Computed values

At the ωB97M-V/SMD//B3LYP-D4 level, Si(CH3)2F–OSiH3 + H3O⁺(aq) (Si–O acid hydrolysis, low-k OSG cluster model) (microsolvated by 3 extra waters, 1 mol/L etchant, associative route) (remark: this method missed its lab check; a structure keeps a stray imaginary mode; probably too high, as the hydronium must stay beside the bond) shows an adduct-intermediate electronic energy measured from the reactants at infinite separation of 24.9 kJ mol⁻¹ and an electronic energy of the second transition state (Si–O bond breaking) with respect to the isolated reactants of 27.7 kJ mol⁻¹.
At the ωB97M-V/SMD//B3LYP-D4 level, the aqueous cleavage of the Si-Br bond of Si(SiH3)3-Br (a cluster model of silicon after a halogen's etch) by acid hydrolysis with H3O⁺ (3 further explicit waters, etchant at 1 mol/L, associative path) (remark: this method missed its lab check; probably too high, as the hydronium must stay beside the bond) shows an adduct-intermediate electronic energy measured from the reactants at infinite separation of -20.7 kJ mol⁻¹ and an electronic energy of the product complex relative to the isolated reactants of -9.3 kJ mol⁻¹.